Calculated properties

Calculations on tetragonal ordered IrGa0.75Al0.25 (#123) with LDA yield an average DOS within approximately ±0.2 eV of the Fermi level of 0.353 states/eV per atom.